DFT results

amorphous InGaZnO4 generated with a cooling rate of 3 K/ps, Zn atom (bonded to 4 O; 3.95 Å from the defect) at an O vacancy holding one H (charge +1; as H on metal; the missing O was bonded to 2 In, 1 Ga and 1 Zn; nearest metals Ga at 1.6 Å, Zn at 2.0 Å, In at 2.2 Å, In at 2.6 Å and Zn at 3.3 Å) by LAK on r2SCAN geometries (remark: such values missed their lab check; a learned potential made the glass) → ⁶⁷Zn quadrupole coupling constant (C_Q) -18.3 MHz
methylated amorphous SiO2 (a model of SiOCH), with 2.8 Si-CH3 and 1.4 OH per nm², dicarbonyl(cyclopentadienyl)(ethyl)ruthenium adsorbed on a full inhibitor layer of (dimethylamino)trimethylsilane (bound by SiMe3(NMe2) + H* → SiC3H9* + C2H7N; 0.7 per nm²), 1.45 nm² cell by ωB97M-V//r2SCAN+rVV10 (remark: not checked against measurements; one patch of a glass that a learned potential made; the slab may have a lower form) → molecular ΔE_ads (negative for binding) -0.70 eV